{"compound": "precursor complex in the gas-phase ligand metathesis of ReCl5 with Si2H6 giving ReHCl4 and SiH3SiH2Cl", "system": "on the triplet surface", "method": "r2SCAN-D4//ωB97X-D3(BJ) (ωB97X-V for some structures)", "remark": "not checked against measurements; strong spin-orbit coupling is left out", "H − H(separated reactants) at 298 K [kJ/mol]": -10.7}
{"compound": "product complex of the gas-phase protolysis IrF6 + (CH3)3CNH2 → Ir((CH3)3CNH)F5 + HF", "system": "on the quartet potential energy surface", "method": "r2SCAN-D4//ωB97X-D3(BJ)", "remark": "not checked against measurements; strong spin-orbit coupling is left out", "H − H(separated reactants) at 298 K [kJ/mol]": -122.4}
{"compound": "the reactant complex of the gas-phase reaction HfCl4 + HOSiH2OSiH2OH → Hf(OSiH2OSiH2OH)Cl3 + HCl", "system": "singlet; second reactant: a molecular model of a pair of neighbouring silanols; surface modeled: silica", "method": "PW6B95-D3(BJ)//ωB97X-D3(BJ)", "remark": "not checked against measurements", "H − H(separated reactants) at 298 K [kJ/mol]": -123.6}
{"compound": "the reactant complex of the gas-phase protolysis CuI + N2H4 → Cu(NH2NH) + HI", "system": "singlet", "method": "PBE0-D3(BJ)//ωB97X-D3(BJ)", "remark": "not checked against measurements", "H − H(separated reactants) at 298 K [kJ/mol]": -147.0}
{"compound": "pre-reaction complex for MoO2Br2 + SiF(OH)(OSiH3)2 → MoO(OSiF(OSiH3)2)(OH)Br2 in the gas phase", "system": "singlet; second reactant: a molecular model of a silanol beside a fluoride; surface modeled: silica", "method": "ωB97M-V//ωB97X-D3(BJ)", "remark": "not checked against measurements", "H − H(separated reactants) at 298 K [kJ/mol]": -37.9}
{"compound": "product complex of the gas-phase protolysis IrCp(CO)2 + HCl → IrCl(CO)2 + CpH", "system": "spin multiplicity 1", "method": "PW6B95-D3(BJ)//ωB97X-D3(BJ)", "remark": "not checked against measurements", "H − H(separated reactants) at 298 K [kJ/mol]": -17.5}
{"compound": "post-reaction complex for the gas-phase ligand metathesis Zn(CH3)2 + AlH3 → ZnH(CH3) + AlH2(CH3)", "system": "spin multiplicity 1", "method": "PBE0-D3(BJ)//ωB97X-D3(BJ)", "remark": "not checked against measurements", "H − H(separated reactants) at 298 K [kJ/mol]": -122.6}
{"compound": "the product complex of the gas-phase abstraction NbF5 + CH3 → NbF4 + CH3F", "system": "doublet", "method": "ωB97M-V//ωB97X-D3(BJ)", "remark": "not checked against measurements", "H − H(separated reactants) at 298 K [kJ/mol]": -2.0}
{"compound": "reactant complex of the gas-phase reaction HfCpCl3 + Si(NH2)(OSiH3)3 → Hf(NHSi(OSiH3)3)Cl3 + CpH", "system": "singlet; second reactant: a molecular model of an amino group on oxide; surface modeled: silicon oxynitride", "method": "ωB97M-V//ωB97X-D3(BJ)", "remark": "not checked against measurements", "H − H(separated reactants) at 298 K [kJ/mol]": -99.4}
{"compound": "product complex of the gas-phase silylation Al(CH3CH(CH3)O)(CH3)2 + SiH4 → Al(SiH3)(CH3)2 + CH3CH(CH3)OH", "system": "spin multiplicity 1", "method": "PW6B95-D3(BJ)//ωB97X-D3(BJ)", "remark": "not checked against measurements", "H − H(separated reactants) at 298 K [kJ/mol]": 45.3}
{"compound": "gas-phase adduct of RhH(CO)3 with NH3 preceding oxidative addition to form RhH2(NH2)(CO)3", "system": "spin multiplicity 1", "method": "r2SCAN-D4//ωB97X-D3(BJ)", "remark": "not checked against measurements", "H − H(separated reactants) at 298 K [kJ/mol]": -57.6}
{"compound": "intermediate formed when NbBr5 undergoes gas-phase ligand exchange with BH3 to yield NbHBr4 and BH2Br", "system": "singlet state, after bond formation but before bond cleavage", "method": "r2SCAN-D4//ωB97X-D3(BJ)", "remark": "not checked against measurements", "H − H(separated reactants) at 298 K [kJ/mol]": -79.1}
{"compound": "reactant complex of the gas-phase reaction MoO2Br2 + cyclo[NHSiH2NHSiH2] → MoO(cyclo[NSiH2NHSiH2])(OH)Br2", "system": "singlet; second reactant: a molecular model of a silazane ring of two Si; surface modeled: silicon nitride", "method": "ωB97M-V//ωB97X-D3(BJ)", "remark": "not checked against measurements; a structure keeps a stray imaginary mode", "H − H(separated reactants) at 298 K [kJ/mol]": -56.1}
{"compound": "ZnCl2···SiCl2 reactant complex on the gas-phase insertion pathway to Zn(SiCl3)Cl", "system": "spin multiplicity 1", "method": "r2SCAN-D4//ωB97X-D3(BJ)", "remark": "not checked against measurements", "H − H(separated reactants) at 298 K [kJ/mol]": -82.3}
{"compound": "product complex of the gas-phase protolysis Al(N(CH3)2)3 + CH3OH → Al(N(CH3)2)2(CH3O) + HN(CH3)2", "system": "spin multiplicity 1", "method": "r2SCAN-D4//ωB97X-D3(BJ)", "remark": "not checked against measurements", "H − H(separated reactants) at 298 K [kJ/mol]": -170.6}
{"compound": "prereaction adduct in the vapor-phase silylation YCl3 + SiH4 → Y(SiH3)Cl2 + HCl", "system": "spin multiplicity 1", "method": "r2SCAN-D4//ωB97X-D3(BJ)", "remark": "not checked against measurements", "H − H(separated reactants) at 298 K [kJ/mol]": -36.7}
{"compound": "intermediate of the gas-phase protolysis Ru(EtCp)(dmpd) + HI → Ru(EtCp)I + Hdmpd", "system": "singlet, whose only reacting bonds are the old Ru-C and the new H-C; Hdmpd: 2,4-dimethyl-1,3-pentadiene, dmpd: 2,4-dimethylpentadienyl", "method": "ωB97M-V//ωB97X-D3(BJ)", "remark": "not checked against measurements", "H − H(separated reactants) at 298 K [kJ/mol]": -8.3}
{"compound": "post-abstraction complex for RuCl4 + SiCl3 → RuCl3 + SiCl4 (gas phase)", "system": "doublet state", "method": "r2SCAN-D4//ωB97X-D3(BJ)", "remark": "not checked against measurements; a ground state's spin is unsure", "H − H(separated reactants) at 298 K [kJ/mol]": -164.8}
{"compound": "the reactant complex of the gas-phase abstraction Ti(N(CH3)2)4 + H → Ti(CH3NCH2)(N(CH3)2)3 + H2", "system": "doublet", "method": "ωB97M-V//ωB97X-D3(BJ)", "remark": "not checked against measurements", "H − H(separated reactants) at 298 K [kJ/mol]": -24.3}
{"compound": "reactant complex of the gas-phase reaction Hf(CH3O)3Cp + Si(OH)2(OSiH3)2 → Hf(OSi(OH)(OSiH3)2)(CH3O)2Cp + CH3OH", "system": "singlet; second reactant: a molecular model of a geminal silanol; surface modeled: silica", "method": "ωB97M-V//ωB97X-D3(BJ)", "remark": "not checked against measurements", "H − H(separated reactants) at 298 K [kJ/mol]": -74.1}
{"compound": "intermediate formed when TiF4 undergoes gas-phase ligand exchange with AlH3 to yield TiHF3 and AlH2F", "system": "singlet state, after bond formation but before bond cleavage", "method": "r2SCAN-D4//ωB97X-D3(BJ)", "remark": "not checked against measurements", "H − H(separated reactants) at 298 K [kJ/mol]": -94.4}
{"compound": "reactant complex of the gas-phase protolysis MoOF4 + HN(CH3)2 → MoO(N(CH3)2)F3 + HF", "system": "spin multiplicity 1", "method": "ωB97M-V//ωB97X-D3(BJ)", "remark": "not checked against measurements", "H − H(separated reactants) at 298 K [kJ/mol]": -109.3}
{"compound": "post-reaction complex for the gas-phase ligand metathesis TaI5 + Zn(C2H5)2 → Ta(C2H5)I4 + Zn(C2H5)I", "system": "spin multiplicity 1", "method": "ωB97M-V//ωB97X-D3(BJ)", "remark": "not checked against measurements", "H − H(separated reactants) at 298 K [kJ/mol]": -128.9}
{"compound": "product complex of the gas-phase abstraction MoH2Cp2 + O → MoHCp2 + OH", "system": "on the triplet surface", "method": "PBE0-D3(BJ)//ωB97X-D3(BJ)", "remark": "not checked against measurements", "H − H(separated reactants) at 298 K [kJ/mol]": -347.4}
{"compound": "product complex of the gas-phase reaction WF6 + Si(OH)(NH2)3 → W(OSi(NH2)3)F5 + HF", "system": "singlet; second reactant: a molecular model of a silanol on nitride; surface modeled: silicon nitride", "method": "PBE0-D3(BJ)//ωB97X-D3(BJ)", "remark": "not checked against measurements", "H − H(separated reactants) at 298 K [kJ/mol]": -76.7}
{"compound": "the product complex of the gas-phase protolysis InF3 + HCl → InClF2 + HF", "system": "singlet", "method": "PW6B95-D3(BJ)//ωB97X-D3(BJ)", "remark": "not checked against measurements", "H − H(separated reactants) at 298 K [kJ/mol]": -116.4}
{"compound": "product complex (PC) for the silylation HfCl4(g) + SiHCl3(g) → Hf(SiCl3)Cl3(g) + HCl(g)", "system": "spin multiplicity 1", "method": "PBE0-D3(BJ)//ωB97X-D3(BJ)", "remark": "not checked against measurements", "H − H(separated reactants) at 298 K [kJ/mol]": 153.1}
{"compound": "complexed product pair [WHF5···SiF(NH2)3] from the reaction of WF6 with SiH(NH2)3 in the gas phase", "system": "singlet; second reactant: a molecular model of a hydride on nitride; surface modeled: silicon nitride", "method": "ωB97M-V//ωB97X-D3(BJ)", "remark": "not checked against measurements", "H − H(separated reactants) at 298 K [kJ/mol]": -96.9}
{"compound": "post-abstraction complex for MoOCl3 + CH3 → MoOCl2 + CH3Cl (gas phase)", "system": "on the triplet surface", "method": "PW6B95-D3(BJ)//ωB97X-D3(BJ)", "remark": "not checked against measurements", "H − H(separated reactants) at 298 K [kJ/mol]": -65.2}
{"compound": "the product complex of the gas-phase ligand exchange Al(CH3CH(CH3)O)(CH3)2 + Si2H6 → AlH(CH3)2 + CH3CH(CH3)OSiH2SiH3", "system": "singlet", "method": "r2SCAN-D4//ωB97X-D3(BJ)", "remark": "not checked against measurements", "H − H(separated reactants) at 298 K [kJ/mol]": -28.0}
{"compound": "the reactant complex of the gas-phase protolysis GeCl4 + N2H4 → GeCl3NHNH2 + HCl", "system": "singlet", "method": "ωB97M-V//ωB97X-D3(BJ)", "remark": "not checked against measurements", "H − H(separated reactants) at 298 K [kJ/mol]": -36.4}
{"compound": "pre-reactive complex in the gas-phase reaction of NbF5 with CH3CH(CH3)OH forming Nb(CH3CH(CH3)O)F4 and HF", "system": "spin multiplicity 1", "method": "r2SCAN-D4//ωB97X-D3(BJ)", "remark": "not checked against measurements", "H − H(separated reactants) at 298 K [kJ/mol]": -98.7}